Simulation summary

Crystal & Space group & System & Method & Result \\
\hline
RbNaO(001) surface & P4/nmm, No. 129 & - & r2SCAN+rVV10 & γ$_{surf}$ 0.32 J m-2 \\
Y2O2(O2) & C2/m & - & the Bethe-Salpeter equation for an X-ray absorption spectrum (on r2SCAN's bands) & BSE absorption cross-section at the first O K-edge peak 1.75 Mb \\
As2S5 & Fdd2 & (011) surface & r2SCAN+rVV10 & γ$_{surf}$ 0.24 J m-2 \\
Sr$_2$Ti$_3$O$_8$ & C2/m, No. 12 & - & AMSET without the carriers' screening of phonons (r2SCAN's bands fitted to HSE06's, with spin-orbit coupling) & POP share of the total hole scattering rate at 900 K (pure crystal) 96 %; AMSET peak σS² along the most favorable axis divided by σS² along the least favorable axis at equal p-type doping and 900 K 1.7; p-type PF_max (AMSET, best axis, 900 K) 2.3 μW/(cm K²); electrical conductivity σ computed with AMSET for 10¹⁹ cm⁻³ hole doping at 900 K 0.00 S/cm; μ$_h$ (p = 10¹⁹ cm⁻³, 900 K, AMSET) 0.0 cm2/V·s \\
OsIr$_3$(111) surface & Pm$\bar{3}$m, No. 221 & - & r2SCAN & γ$_{surf}$ 2.59 J m-2 \\
Sm$_2$Be$_2$GeO$_7$ & P$\bar{4}$2$_1$m, No. 113 & - & r2SCAN+rVV10 & density 6.17 g/cm^3; formation energy ΔE$_{cp}$ relative to the most competing phases -36 meV/atom \\
CrAu$_4$(121) surface & I4/m, No. 87 & - & r2SCAN & γ$_{surf}$ 1.02 J m-2 \\
CdFe$_2$(AsO$_4$)$_2$(OH)$_2$ & P2$_1$/c, No. 14 & - & PBEsol+DMFT at 600 K with no U on the anions, paramagnetic, at long wavelengths & long-wavelength index of refraction from dynamical mean-field theory 1.873 \\
Sc$_2$CBi & P6$_3$/mmc, No. 194 & - & r2SCAN & bulk modulus B$_0$ 97 GPa \\
strontium copper tellurate & I4/m, No. 87 & - & r2SCAN+U+rVV10 & rigidity modulus 57 GPa; Young's modulus of elasticity 152 GPa \\
Hf$_2$RhAu$_3$ & P4mm, No. 99 & - & Eliashberg theory (on r2SCAN's linear response, with PBEsol's spin-orbit correction) & λ × mean-squared phonon energy from r2SCAN (SOC correction included, if any) 57 meV²; ω$_{ln}$ 7.4 meV \\
Ba$_2$Cu$_2$O$_3$ & C2/m, No. 12 & - & r2SCANh & calculated VBM–CBM gap 3.13 eV \\